Computed values

Ni2 Si1 Sr1 (P63/mmc) by r2SCAN => resistivity–mean free path product along the worst axis 107 ×10⁻¹⁶ Ω m²
SrY5Zn6 (Cmmm) by r2SCAN => resistivity–mean free path product along the worst axis 22.4 ×10⁻¹⁶ Ω m²